Relaxed structures from a DFT study of interstitial Ni in Ga3AlAs4 (P-43m)

They can include metastable forms and reference structures, such as a clean host or a free molecule. Learned potentials proposed many of the starting structures, and made any amorphous part.

A periodic cell (Al6As24Ga18Ni, charge +2, atomic moments summing to 1.5 μB), relaxed in r2SCAN with forces of up to 0.16 eV/Å left:
49
Lattice="-5.6712 -5.6712 5.6712 -5.6712 5.6712 5.6712 -5.6712 0 -11.3425" pbc="T T T"
As -7.09 1.392 -7.111
Ga -8.488 -2.723 -5.651
Al -5.672 0.034 -5.664
Ga -8.54 2.796 -5.715
As -10.004 -4.267 -4.275
As -7.053 -1.389 -4.226
As -9.933 1.396 -4.248
Ga -11.278 2.894 -2.869
Ga -11.376 -2.769 -2.77
Ga -8.486 0.033 -2.832
Ga -2.845 -0.01 -2.841
As -12.786 1.393 -1.472
As -7.046 -4.221 -1.385
As -9.887 -1.405 -1.407
As -4.247 -1.413 -1.415
As -7.077 1.439 -1.417
As -9.917 4.263 -1.385
Ga -8.484 -2.82 0.029
Al -11.246 0.035 0.025
Al -5.659 0 -0.009
Ga -8.468 2.849 0.011
Ni -13.676 0.529 0.529
As -9.914 -4.238 1.41
As -12.777 -1.47 1.387
As -7.061 -1.409 1.423
As -9.876 1.44 1.443
As -4.257 1.41 1.412
As -7.079 4.267 1.426
Ga -5.677 -2.862 2.831
Ga -8.467 -0.004 2.838
Ga -2.844 -0.008 2.812
Ga -11.315 2.838 2.839
Ga -5.683 2.814 2.817
Ga -11.256 -2.838 2.902
Ga -14.145 0.03 2.941
As -7.104 -4.261 4.24
As -4.269 -1.424 4.24
As -4.272 4.236 4.233
As -9.89 -1.377 4.277
As -7.078 1.417 4.258
Al -5.718 5.63 5.63
Ga -8.51 -2.862 5.667
Al -11.338 -0.003 5.688
Al -5.679 -0.003 5.67
Ga -8.513 2.818 5.652
As -7.083 -1.435 7.067
As -9.928 1.423 7.077
As -7.109 4.229 7.091
Ga -8.549 -0.039 8.457

A periodic cell (Al6As24Ga18Ni), relaxed in r2SCAN with forces of up to 0.22 eV/Å left:
49
Lattice="-5.6712 -5.6712 5.6712 -5.6712 5.6712 5.6712 -5.6712 0 -11.3425" pbc="T T T"
As -9.908 -1.429 -7.089
As -7.088 1.401 -7.099
Al -11.331 -0.011 -5.677
Al -5.664 0.011 -5.673
Ga -8.51 2.799 -5.679
Ga -8.496 -2.814 -5.65
As -10.026 -4.231 -4.222
As -7.069 -1.4 -4.249
As -9.934 1.406 -4.246
Ga -11.361 -2.771 -2.77
Ga -8.495 0.008 -2.837
Ga -2.842 -0.004 -2.848
Ga -11.308 2.88 -2.844
As -12.737 1.399 -1.48
As -7.075 -4.244 -1.401
As -15.568 -1.4 -1.406
As -9.9 -1.391 -1.389
As -4.248 -1.417 -1.42
As -7.077 1.422 -1.416
As -9.9 4.263 -1.404
Ga -8.493 -2.831 0.012
Al -11.33 0.019 0.016
Al -5.662 -0.002 -0.001
Ga -8.489 2.834 0.008
Ni -13.729 0.533 0.516
As -9.927 -4.241 1.414
As -12.745 -1.472 1.406
As -7.074 -1.41 1.424
As -9.905 1.423 1.424
As -4.253 1.416 1.416
As -7.081 4.259 1.419
Ga -5.663 -2.838 2.836
Ga -8.484 0.01 2.835
Ga -2.831 -0.012 2.819
Ga -11.337 2.832 2.833
Ga -5.655 2.85 2.843
Ga -11.297 -2.826 2.881
Ga -14.17 0.026 2.861
As -7.088 -4.264 4.233
As -9.896 -1.392 4.273
As -7.067 1.417 4.256
Al -5.675 -5.668 5.663
Ga -8.495 -2.857 5.665
Al -11.343 0.004 5.676
Ga -8.503 2.825 5.661
As -7.08 -1.431 7.068
As -9.93 1.421 7.077
As -7.088 4.247 7.072
Ga -8.503 -0.005 8.466

A periodic cell (Al6As24Ga18Ni), relaxed in r2SCAN with forces of up to 0.10 eV/Å left:
49
Lattice="-5.6712 -5.6712 5.6712 -5.6712 5.6712 5.6712 -5.6712 0 -11.3425" pbc="T T T"
As -9.924 -1.413 -7.086
As -7.088 1.404 -7.087
Ga -8.503 -2.855 -5.726
Al -11.341 0.002 -5.668
Al -5.648 -0.009 -5.696
Ga -8.502 2.816 -5.678
As -9.989 -4.258 -4.251
As -7.084 -1.363 -4.256
As -9.926 1.419 -4.258
As -4.256 1.404 -4.254
Ni -7.912 -3.439 -3.443
Ga -11.341 2.839 -2.854
Ga -11.363 -2.82 -2.823
Ga -8.518 0.014 -2.822
Ga -2.829 -0.002 -2.842
Ga -5.667 2.817 -2.84
As -12.751 1.406 -1.454
As -7.084 -4.249 -1.362
As -15.573 -1.429 -1.432
As -9.934 -1.406 -1.407
As -4.248 -1.409 -1.415
As -7.081 1.417 -1.411
As -9.913 4.242 -1.423
Ga -8.52 -2.822 0.02
Al -11.36 0.022 0.018
Al -5.67 0 0.001
Ga -8.486 2.837 0.002
As -12.746 -1.448 1.404
As -7.076 -1.416 1.421
As -9.894 1.411 1.413
As -4.25 1.412 1.416
As -7.074 4.261 1.412
Ga -5.667 -2.839 2.837
Ga -14.167 -0.052 2.821
Ga -8.484 -0.002 2.835
Ga -2.83 -0.007 2.83
Ga -11.29 2.83 2.828
Ga -5.665 2.833 2.83
As -9.909 -1.431 4.233
As -7.08 -4.262 4.251
As -7.08 1.42 4.256
Al -5.658 5.643 5.64
Ga -8.502 -2.849 5.663
Al -11.313 -0.025 5.652
Ga -8.506 2.834 5.667
As -7.092 -1.418 7.072
As -9.931 1.419 7.078
As -7.085 4.257 7.076
Ga -8.508 -0.002 8.479

A periodic cell (Al12As48Ga36Ni), relaxed in r2SCAN:
97
Lattice="5.6712 11.3425 5.6712 5.6712 5.6712 -11.3425 -5.6712 11.3425 -5.6712" pbc="T T T"
As 1.317 18.444 -15.59
Ga 2.823 17.018 -14.137
As 1.406 15.581 -12.77
As 4.253 24.105 -12.755
As 4.254 18.433 -12.74
Al 0 17.009 -11.352
Ga 2.842 8.502 -11.341
Al -0.001 11.343 -11.344
Ga 2.83 14.17 -11.347
Al 5.668 17.019 -11.33
Ga 2.842 19.848 -11.324
As 4.254 9.931 -9.927
As 1.407 12.763 -9.921
As -1.418 15.598 -9.929
As 4.251 15.588 -9.932
As 1.412 18.422 -9.929
As 4.257 21.27 -9.917
Ga 2.839 5.671 -8.51
Ga 5.662 8.554 -8.459
Ga 2.825 11.339 -8.511
Ga 0.024 14.215 -8.498
Ga 5.667 14.171 -8.51
Ga 2.841 17.012 -8.513
Ga 5.678 19.851 -8.502
Ga 2.835 22.683 -8.503
Ga 5.664 25.507 -8.526
As -1.411 12.734 -7.151
As 4.252 7.088 -7.085
As 1.41 9.913 -7.103
As 7.106 9.944 -7.066
As 4.251 12.751 -7.095
As 1.429 15.611 -7.069
As 7.083 15.591 -7.094
As 4.258 18.426 -7.095
As 1.412 21.263 -7.094
As 7.093 21.269 -7.081
As 4.254 24.101 -7.088
Ga 2.822 8.502 -5.676
Al 0.024 11.333 -5.679
Al 5.664 11.345 -5.664
Ga -2.849 14.223 -5.67
Ga 2.849 14.172 -5.668
Ga 8.494 14.17 -5.67
Al -0.001 17.028 -5.667
Al 5.675 17.012 -5.678
Al 11.319 17 -5.684
Ga 2.833 19.84 -5.684
Ni -2.25 11.98 -5.043
As 1.404 7.094 -4.25
As -1.411 9.866 -4.282
As 4.249 9.918 -4.262
As 1.432 12.752 -4.263
As -1.415 15.617 -4.254
As 4.263 15.596 -4.262
As 9.913 15.587 -4.262
As 1.419 18.431 -4.255
As 7.09 18.426 -4.26
As 4.254 21.255 -4.277
As 7.082 12.755 -4.249
Ga -0.014 14.155 -2.859
Ga 2.826 22.664 -2.869
Ga 2.83 5.67 -2.844
Ga 0.024 8.52 -2.799
Ga 5.666 8.503 -2.843
Ga 2.849 11.349 -2.84
Ga 5.672 14.18 -2.834
Ga 2.829 16.993 -2.845
Ga 0.001 19.848 -2.834
Ga 5.661 19.839 -2.846
As 1.405 4.246 -1.435
As -1.418 7.085 -1.42
As 4.249 7.086 -1.424
As 1.431 9.948 -1.402
As 4.256 12.761 -1.415
As 1.403 15.581 -1.43
As 7.089 15.601 -1.417
As 4.25 18.407 -1.434
As 1.417 21.267 -1.418
Al 0 5.664 -0.006
Ga 2.839 8.503 0.003
Al 5.665 11.335 -0.009
Ga 2.83 14.178 -0.007
Ga 8.506 14.178 -0.004
Al -0.007 16.999 -0.01
Al 5.669 17.013 -0.001
Ga 2.826 19.814 -0.02
As 1.412 7.084 1.411
As 4.255 9.922 1.414
As 1.417 12.761 1.418
As 7.082 12.751 1.398
As 4.254 15.594 1.41
As 1.408 18.409 1.407
Ga 2.841 5.684 2.836
Ga 2.829 11.336 2.828
Ga 5.664 14.158 2.822
Ga 2.835 17.007 2.831
As 4.243 12.751 4.244

A periodic cell (Al12As48Ga36Ni, charge +1, atomic moments summing to 0.8 μB), relaxed in r2SCAN:
97
Lattice="5.6712 11.3425 5.6712 5.6712 5.6712 -11.3425 -5.6712 11.3425 -5.6712" pbc="T T T"
As 1.327 18.408 -15.572
Ga 2.823 17.007 -14.07
As 4.249 24.101 -12.756
As 1.384 15.562 -12.745
As 4.262 18.438 -12.726
Al 5.658 22.669 -11.35
Al 5.663 11.352 -11.342
Ga 2.841 14.172 -11.334
Al -0.004 17.014 -11.334
Al 5.674 17.014 -11.319
Ga 2.836 19.849 -11.315
As 4.243 9.937 -9.93
As 1.412 12.749 -9.919
As 7.081 12.757 -9.927
As -1.427 15.594 -9.918
As 4.253 15.589 -9.923
As 1.411 18.423 -9.92
As 7.09 18.433 -9.917
As 4.254 21.27 -9.915
As 7.072 24.076 -9.925
Ga 5.649 8.577 -8.456
Ga 2.827 11.341 -8.491
Ga 8.505 11.356 -8.504
Ga 0.063 14.243 -8.519
Ga 5.669 14.174 -8.503
Ga 2.847 17.018 -8.509
Ga 8.497 17.002 -8.51
Ga 5.674 19.851 -8.501
Ga 2.832 22.679 -8.501
Ga 5.649 25.5 -8.524
As -1.412 12.736 -7.163
As 4.259 7.082 -7.092
As 1.404 9.899 -7.09
As 7.106 9.943 -7.064
As 4.255 12.752 -7.086
As 1.439 15.615 -7.058
As 7.081 15.591 -7.086
As 4.259 18.426 -7.089
As 9.909 18.424 -7.091
As 1.412 21.263 -7.087
As 7.091 21.27 -7.082
As 4.248 24.096 -7.082
Ga 2.84 8.503 -5.67
Al 5.666 11.346 -5.658
Al 0.048 11.362 -5.688
Ga 2.856 14.172 -5.662
Ga 8.489 14.165 -5.672
Ga -2.805 14.253 -5.688
Al 0.005 17.033 -5.664
Al 5.672 17.01 -5.673
Al 11.304 16.981 -5.694
Ga 2.832 19.838 -5.684
Ga 8.5 19.844 -5.667
Al 5.666 22.681 -5.673
Ni -2.333 11.903 -5.103
As 1.419 7.081 -4.259
As -1.453 9.87 -4.256
As 4.255 9.916 -4.254
As 4.262 15.597 -4.254
As 9.906 15.584 -4.257
As 7.085 18.425 -4.255
As 4.253 21.253 -4.273
As 1.43 12.758 -4.248
As 7.084 12.753 -4.245
As -1.402 15.616 -4.241
As 1.424 18.431 -4.25
Ga 2.81 22.654 -2.884
Ga 2.834 5.67 -2.825
Ga 0.062 8.505 -2.802
Ga 5.67 8.503 -2.833
Ga 2.855 11.345 -2.835
Ga -0.002 14.163 -2.836
Ga 5.672 14.178 -2.834
Ga 2.828 16.993 -2.839
Ga 8.503 17.011 -2.838
Ga -0.011 19.837 -2.844
Ga 5.654 19.834 -2.845
As 1.392 4.243 -1.42
As -1.421 7.098 -1.433
As 4.25 7.086 -1.415
As 1.434 9.949 -1.4
As 4.258 12.762 -1.414
As 1.409 15.584 -1.416
As 7.087 15.599 -1.415
As 4.25 18.408 -1.425
As 1.409 21.256 -1.425
Ga 2.838 8.501 0.008
Al 5.661 11.332 -0.008
Ga 2.833 14.171 0.001
Ga 8.503 14.177 -0.005
Al 5.666 17.004 0.002
Ga 2.803 19.798 -0.026
As 4.251 9.922 1.415
As 7.076 12.755 1.399
As 4.255 15.589 1.415
Ga 5.658 14.152 2.829
Ga 2.835 17.001 2.831

A periodic cell (Al12As48Ga36Ni), relaxed in r2SCAN with forces of up to 0.15 eV/Å left:
97
Lattice="5.6712 11.3425 5.6712 5.6712 5.6712 -11.3425 -5.6712 11.3425 -5.6712" pbc="T T T"
Ga 0.006 14.187 -14.178
Ga 2.84 17.023 -14.169
As 4.247 12.759 -12.763
As 1.416 15.607 -12.762
As 4.261 18.443 -12.75
As 4.241 24.107 -12.763
Ga 2.834 8.52 -11.33
Al 0.006 11.338 -11.334
Ga 2.825 14.175 -11.348
Al -0.006 17.013 -11.345
Al 5.671 17.011 -11.339
Ga 2.829 19.854 -11.338
Al 5.657 22.688 -11.341
As 4.253 9.937 -9.921
As 1.415 12.759 -9.926
As -1.422 15.605 -9.923
As 4.233 15.604 -9.942
As 1.408 18.433 -9.932
As 4.258 21.265 -9.922
As 7.077 24.105 -9.931
Ga 0.005 8.516 -8.507
Ga 5.668 8.499 -8.51
Ga 8.496 11.342 -8.51
Ga 2.844 11.353 -8.494
Ga -0.01 14.173 -8.513
Ga 5.657 14.174 -8.545
Ga 2.833 17.018 -8.507
Ga 5.675 19.84 -8.502
Ga 8.5 22.684 -8.511
Ga 2.888 22.662 -8.448
As 7.072 15.607 -7.153
As 4.248 7.086 -7.093
As 1.415 9.936 -7.09
As 7.081 9.921 -7.101
As -1.423 12.758 -7.091
As 4.266 12.779 -7.075
As 1.398 15.604 -7.108
As 4.254 18.432 -7.088
As 9.942 18.447 -7.063
As 1.414 21.264 -7.083
As 7.086 21.272 -7.09
As 4.272 24.122 -7.067
Ga 2.831 2.845 -5.663
Al 0.004 5.666 -5.654
Ga -2.841 8.51 -5.664
Ga 2.826 8.5 -5.676
Al -5.66 11.336 -5.663
Al -0.014 11.333 -5.673
Al 5.669 11.322 -5.673
Ga -2.836 14.177 -5.673
Ga 2.794 14.175 -5.683
Ga 8.529 14.175 -5.654
Al -0.001 17.01 -5.669
Al 5.672 17.024 -5.666
Ga 2.836 19.841 -5.668
Ni 6.175 14.672 -5.136
As 4.237 9.922 -4.262
As -4.253 12.761 -4.257
As 1.392 12.753 -4.262
As -1.424 15.604 -4.257
As 4.174 15.619 -4.27
As 9.932 15.607 -4.251
As 1.415 18.431 -4.253
As 7.082 18.447 -4.259
As 4.249 21.273 -4.254
As 1.412 7.092 -4.25
As -1.427 9.931 -4.249
As 7.107 12.669 -4.24
Ga 0.004 2.837 -2.836
Ga 2.841 5.681 -2.828
Ga -0.004 8.508 -2.832
Ga 5.668 8.51 -2.842
Ga 2.83 11.346 -2.846
Ga -0.003 14.183 -2.838
Ga 5.681 14.179 -2.812
Ga 8.494 17.014 -2.843
Ga 2.831 17.055 -2.783
Ga -0.008 19.848 -2.835
Ga 2.828 22.686 -2.838
As 1.419 4.26 -1.424
As 4.261 7.101 -1.408
As 1.413 9.935 -1.422
As 4.25 12.765 -1.431
As 1.41 15.605 -1.415
As 7.086 15.607 -1.406
As 4.275 18.447 -1.395
As 1.413 21.268 -1.421
Al -0.006 5.663 -0.011
Ga 2.829 8.512 -0.001
Al 5.668 11.345 -0.01
Ga 2.836 14.175 -0.005
As 1.409 7.08 1.396
As 4.25 9.934 1.414
As 1.419 12.758 1.419
As 7.08 12.762 1.407
As 4.247 15.596 1.417
Ga 2.879 11.379 2.841

A periodic cell (Al12As48Ga36Ni), relaxed in r2SCAN:
97
Lattice="5.6712 11.3425 5.6712 5.6712 5.6712 -11.3425 -5.6712 11.3425 -5.6712" pbc="T T T"
Ga 2.838 17.013 -14.174
As 1.407 15.593 -12.775
Al 5.655 11.328 -11.351
Ga 2.821 14.156 -11.373
Al -0.007 16.994 -11.349
Ga 2.836 19.846 -11.347
As 4.246 15.589 -9.99
As 4.244 9.907 -9.942
As 1.41 12.76 -9.929
As -1.436 15.594 -9.938
As 1.403 18.43 -9.943
As 7.093 18.441 -9.913
As 4.247 21.272 -9.927
Ga 5.666 8.505 -8.504
Ga 2.824 11.311 -8.524
Ga 8.497 11.341 -8.508
Ga -0.034 14.161 -8.52
Ga 5.721 14.174 -8.507
Ga 2.831 17.071 -8.505
Ga 5.677 19.867 -8.502
Ga 2.834 22.688 -8.506
Ga 5.665 25.514 -8.512
Ni 3.449 14.83 -7.856
As 4.254 7.084 -7.089
As 1.404 9.911 -7.101
As 7.083 9.929 -7.088
As -1.435 12.748 -7.089
As 4.254 12.696 -7.097
As 1.338 15.602 -7.097
As 7.113 15.603 -7.089
As 4.26 18.463 -7.083
As 1.413 21.27 -7.096
As 7.092 21.277 -7.087
As 4.255 24.099 -7.088
Al 0.006 5.673 -5.662
Ga -2.838 8.507 -5.666
Ga 2.835 8.504 -5.678
Al -5.664 11.345 -5.663
Al -0.007 11.329 -5.688
Ga -2.834 14.18 -5.672
Ga 8.522 14.182 -5.667
Al 5.646 16.987 -5.693
Ga 8.498 19.828 -5.679
Ga 2.838 19.865 -5.666
Al 5.67 22.681 -5.67
Al 5.69 11.347 -5.649
Ga 2.831 14.18 -5.617
Al 0.01 17.035 -5.644
As -1.42 9.931 -4.256
As 4.25 9.928 -4.259
As -4.25 12.769 -4.25
As 1.405 12.751 -4.272
As 7.09 12.777 -4.253
As -1.418 15.606 -4.258
As 9.928 15.606 -4.252
As 7.066 18.415 -4.275
As 1.42 7.098 -4.25
As 4.251 15.605 -4.225
As 1.429 18.442 -4.246
As 4.249 21.279 -4.249
Ga 0.002 2.835 -2.838
Ga 2.84 5.672 -2.832
Ga -0.002 8.51 -2.833
Ga 5.667 8.501 -2.838
Ga 2.833 11.343 -2.842
Ga -0.001 14.173 -2.845
Ga 5.675 14.181 -2.822
Ga 2.837 17.02 -2.813
Ga 8.499 17.017 -2.841
Ga -0.003 19.847 -2.831
Ga 5.661 19.834 -2.845
Ga 2.819 22.681 -2.834
As 1.416 4.259 -1.422
As -1.419 7.076 -1.434
As 4.26 7.088 -1.409
As 1.41 9.937 -1.416
As -1.409 12.758 -1.412
As 4.253 12.757 -1.419
As 1.413 15.593 -1.421
As 7.087 15.605 -1.414
As -1.42 18.428 -1.419
As 4.257 18.434 -1.402
As 1.408 21.268 -1.414
Ga 2.827 8.503 -0.005
Al 5.664 11.332 -0.005
Al 0.019 11.36 0.017
Ga 2.837 14.175 -0.002
Ga 8.497 14.17 -0.006
Al -0.005 17.005 -0.005
As 1.403 7.08 1.402
As 4.248 9.921 1.413
As 7.075 12.755 1.407
As 4.254 15.597 1.41
As 1.407 18.428 1.406
Ga 2.851 11.345 2.839
Ga 2.832 17.008 2.824
As 4.267 12.758 4.255

A periodic cell (Al12As48Ga36Ni), relaxed in r2SCAN:
97
Lattice="5.6712 11.3425 5.6712 5.6712 5.6712 -11.3425 -5.6712 11.3425 -5.6712" pbc="T T T"
As 1.391 15.611 -12.829
As 4.247 24.092 -12.763
As 4.276 18.445 -12.734
Al -0.007 17.035 -11.355
Ga 2.838 8.506 -11.337
Ga 2.877 14.153 -11.332
Ga 2.836 19.863 -11.331
Ni 0.616 14.743 -10.741
As -1.477 15.607 -9.954
As 4.266 9.921 -9.926
As 1.429 12.655 -9.909
As 4.273 15.596 -9.924
As 1.409 18.447 -9.935
As 4.26 21.272 -9.922
Ga 5.677 8.489 -8.512
Ga 2.894 11.325 -8.457
Ga 0.007 14.157 -8.465
Ga 5.689 14.184 -8.502
Ga 2.815 16.995 -8.53
Ga 5.665 19.824 -8.511
Ga 2.844 22.686 -8.496
Ga 8.489 22.671 -8.514
Ga 5.652 25.507 -8.541
As 4.241 7.091 -7.101
As 1.418 9.923 -7.088
As 7.085 9.922 -7.096
As -1.433 12.748 -7.099
As 4.278 12.775 -7.066
As 1.419 15.598 -7.072
As 7.093 15.603 -7.084
As 4.239 18.412 -7.103
As 7.079 21.248 -7.101
As 1.416 21.272 -7.086
As 4.261 24.106 -7.079
Al 0.007 5.662 -5.663
Ga -2.832 8.505 -5.667
Ga 2.827 8.497 -5.671
Al -5.665 11.334 -5.665
Al -0.001 11.338 -5.682
Al 5.68 11.329 -5.663
Ga -2.841 14.168 -5.672
Ga 2.836 14.181 -5.658
Ga 8.499 14.166 -5.675
Al 0.008 17.003 -5.651
Al 5.664 17.013 -5.677
Ga 2.827 19.829 -5.68
Al 5.664 22.65 -5.678
As -1.414 9.929 -4.255
As 4.247 9.922 -4.257
As 1.41 12.756 -4.263
As 7.088 12.752 -4.254
As -1.423 15.589 -4.255
As 4.256 15.602 -4.251
As 9.909 15.596 -4.272
As 7.081 18.431 -4.263
As 4.238 21.25 -4.264
As 1.425 7.077 -4.249
As -4.245 12.745 -4.249
As 1.416 18.427 -4.244
Ga 2.823 22.67 -2.852
Ga 0.003 2.836 -2.83
Ga 2.856 5.694 -2.795
Ga 0.002 8.499 -2.843
Ga 5.678 8.516 -2.837
Ga 2.831 11.337 -2.84
Ga -2.785 11.367 -2.82
Ga 0.008 14.176 -2.838
Ga 5.665 14.169 -2.841
Ga 2.849 17.018 -2.824
Ga 8.499 17.007 -2.844
Ga -0.001 19.84 -2.825
Ga 5.673 19.847 -2.838
As 1.421 4.259 -1.419
As -1.424 7.08 -1.434
As 4.279 7.099 -1.396
As 1.419 9.918 -1.422
As 4.25 12.753 -1.422
As 1.424 15.596 -1.421
As 7.072 15.596 -1.433
As 4.268 18.435 -1.404
As 1.416 21.265 -1.416
Al -0.006 5.668 -0.004
Ga 2.835 8.504 0.009
Al 0.02 11.331 0.007
Al 5.659 11.331 -0.002
Ga 2.843 14.174 0
Ga 8.474 14.165 -0.013
Al -0.002 17.001 -0.011
As 1.41 7.086 1.41
As 4.253 9.922 1.425
As 7.067 12.75 1.412
As 1.427 12.755 1.415
As 4.254 15.596 1.418
As 1.411 18.421 1.399
Ga 2.829 5.665 2.829
Ga 2.845 11.345 2.845
As 4.265 12.763 4.265

A periodic cell (Al6As24Ga18Ni, charge +1, atomic moments summing to 0.9 μB), relaxed in r2SCAN with forces of up to 0.28 eV/Å left:
49
Lattice="-5.6712 -5.6712 5.6712 -5.6712 5.6712 5.6712 -5.6712 0 -11.3425" pbc="T T T"
Ga -8.515 0.005 -8.47
As -7.122 1.445 -7.091
Ga -8.538 -2.824 -5.671
Al -5.727 0.012 -5.674
Ga -8.543 2.853 -5.668
As -9.964 -4.231 -4.251
As -7.128 -1.409 -4.258
As -9.953 1.422 -4.268
As -4.315 1.435 -4.272
Ga -2.904 0.005 -2.892
Ga -11.367 -2.819 -2.831
Ga -5.718 -2.826 -2.834
Ga -8.549 -0.005 -2.842
Ga -11.301 2.798 -2.769
Ga -5.726 2.835 -2.84
As -7.134 -4.245 -1.424
As -9.963 -1.402 -1.414
As -4.28 -1.394 -1.408
As -12.807 1.425 -1.417
As -7.146 1.423 -1.434
As -9.95 4.29 -1.408
Ga -8.553 -2.837 -0.014
Al -11.382 0.009 0.001
Al -5.741 0.008 -0.014
Al -0.032 0.022 0.025
Ga -8.555 2.827 -0.007
Ni -2.624 0.358 0.372
As -12.797 -1.406 1.415
As -7.141 -1.425 1.413
As -9.973 1.43 1.416
As -4.393 1.472 1.423
As -7.139 4.257 1.397
Ga -5.652 -2.791 2.793
Ga -14.21 0.013 2.82
Ga -8.562 -0.004 2.812
Ga -5.777 2.913 2.912
As -7.145 -4.232 4.195
As -9.986 -1.403 4.237
As -7.142 1.398 4.242
As -4.293 -1.399 4.265
As -4.289 4.283 4.268
Ga -8.53 -2.756 5.654
Al -11.398 0.006 5.659
Al -5.717 0.019 5.675
Ga -8.555 2.802 5.655
As -7.115 -1.402 7.097
As -9.969 1.401 7.078
As -7.116 4.192 7.093
Ga -8.545 0.009 8.501

A periodic cell (Al6As24Ga18Ni, charge +1, net moment 1 μB), relaxed in HSE06 with forces of up to 0.14 eV/Å left:
49
Lattice="-5.6712 -5.6712 5.6712 -5.6712 5.6712 5.6712 -5.6712 0 -11.3425" pbc="T T T"
As -7.093 1.402 -7.093
Ga -8.511 -2.712 -5.72
Al -5.678 0.025 -5.654
Ga -8.522 2.813 -5.692
As -9.994 -4.234 -4.252
As -9.918 1.399 -4.259
As -7.074 -1.407 -4.247
Ga -11.277 2.877 -2.874
Ga -11.374 -2.786 -2.779
Ga -8.483 0.018 -2.838
Ga -2.833 -0.011 -2.841
As -12.758 1.439 -1.476
As -9.886 -1.414 -1.422
As -4.248 -1.416 -1.419
As -7.075 1.426 -1.413
As -9.938 4.244 -1.368
Ga -8.486 -2.83 0.013
Al -11.278 -0.012 0.005
Al -5.661 -0.003 -0.003
Ga -8.482 2.83 0.015
Ni -13.654 0.586 0.58
As -9.907 -4.249 1.412
As -12.738 -1.489 1.432
As -7.074 -1.412 1.418
As -9.909 1.415 1.424
As -4.255 1.419 1.406
As -7.08 4.256 1.417
Ga -5.676 -2.852 2.827
Ga -8.481 0.001 2.836
Ga -2.836 0.003 2.808
Ga -11.325 2.833 2.833
Ga -5.671 2.827 2.827
Ga -11.252 -2.856 2.901
Ga -14.153 -0.047 2.939
As -7.097 -4.259 4.241
As -4.291 -1.379 4.22
As -4.258 4.249 4.248
As -9.894 -1.389 4.276
As -12.74 1.427 4.263
As -7.086 1.423 4.253
Al -5.699 5.656 5.647
Ga -8.499 -2.849 5.671
Al -11.34 0.002 5.681
Al -5.689 0.009 5.673
Ga -8.51 2.828 5.662
As -7.087 -1.421 7.081
As -9.928 1.419 7.08
As -7.094 4.244 7.083
Ga -8.528 -0.014 8.478

A periodic cell (Al6As24Ga18Ni), relaxed in HSE06:
49
Lattice="-5.6712 -5.6712 5.6712 -5.6712 5.6712 5.6712 -5.6712 0 -11.3425" pbc="T T T"
As -7.086 1.406 -7.106
Ga -8.515 -2.782 -5.669
Al -11.339 -0.006 -5.667
Al -5.668 0.019 -5.673
Ga -8.52 2.801 -5.69
As -7.072 -1.393 -4.253
As -10.01 -4.252 -4.242
As -9.935 1.411 -4.245
Ga -11.343 -2.789 -2.796
Ga -8.491 0.016 -2.836
Ga -2.853 -0.009 -2.848
Ga -11.323 2.87 -2.836
As -12.744 1.394 -1.471
As -7.078 -4.251 -1.394
As -15.586 -1.412 -1.417
As -9.891 -1.406 -1.404
As -4.265 -1.43 -1.432
As -7.072 1.429 -1.422
As -9.915 4.252 -1.394
Ga -8.491 -2.835 0.018
Al -11.301 0.002 -0.002
Al -5.663 -0.002 -0.011
Ga -8.485 2.828 0.01
Ni -13.556 0.663 0.651
As -9.932 -4.238 1.418
As -12.758 -1.465 1.393
As -7.072 -1.409 1.42
As -9.897 1.409 1.422
As -4.257 1.411 1.411
As -7.084 4.257 1.42
Ga -5.672 -2.847 2.831
Ga -8.477 0.007 2.842
Ga -2.831 -0.008 2.816
Ga -11.351 2.81 2.814
Ga -5.66 2.841 2.836
Ga -11.307 -2.804 2.867
Ga -14.185 0.005 2.883
As -7.097 -4.267 4.234
As -4.258 -1.418 4.241
As -9.899 -1.391 4.273
As -7.069 1.42 4.261
Ga -8.501 -2.858 5.665
Al -11.34 0.003 5.683
Ga -8.512 2.828 5.657
Al -5.687 5.663 5.656
As -7.085 -1.432 7.07
As -9.925 1.419 7.082
As -7.095 4.242 7.073
Ga -8.508 -0.015 8.477

A periodic cell (Al6As24Ga18Ni, charge +2, net moment 2 μB), relaxed in HSE06 with forces of up to 0.16 eV/Å left:
49
Lattice="-5.6712 -5.6712 5.6712 -5.6712 5.6712 5.6712 -5.6712 0 -11.3425" pbc="T T T"
As -7.08 -1.407 -9.929
As -7.11 1.395 -7.077
Ga -8.512 -2.834 -5.83
Al -5.626 0.027 -5.71
Ga -8.516 2.823 -5.676
As -9.932 1.416 -4.268
As -9.983 -4.236 -4.228
As -7.111 -1.367 -4.23
As -4.252 1.396 -4.233
Ni -7.922 -3.426 -3.433
Ga -11.348 2.828 -2.874
Ga -11.406 -2.799 -2.789
Ga -2.8 -0.002 -2.841
Ga -8.552 0.052 -2.792
Ga -5.662 2.82 -2.829
As -12.746 1.394 -1.458
As -7.109 -4.23 -1.373
As -15.572 -1.427 -1.435
As -9.941 -1.41 -1.403
As -4.217 -1.384 -1.386
As -7.073 1.418 -1.412
As -9.949 4.201 -1.394
Al -11.349 0.015 0.006
Al -5.677 0.003 0.01
Ga -8.465 2.83 0.005
Ga -8.548 -2.798 0.055
As -12.734 -1.449 1.396
As -7.079 -1.414 1.421
As -9.888 1.398 1.398
As -4.253 1.414 1.411
As -7.073 4.263 1.406
Ga -5.678 -2.856 2.816
Ga -14.173 -0.155 2.841
Ga -8.479 -0.003 2.844
Ga -2.834 0.003 2.812
Ga -11.177 2.843 2.842
Ga -5.661 2.832 2.823
As -9.901 -1.433 4.227
As -4.289 -1.39 4.219
As -7.07 1.418 4.244
As -7.076 -4.247 4.255
Al -5.68 5.62 5.609
Ga -8.509 -2.85 5.671
Al -11.273 -0.051 5.675
Al -5.684 0.001 5.678
Ga -8.473 2.823 5.664
As -7.099 -1.422 7.075
As -9.918 1.43 7.066
Ga -8.517 -0.011 8.474
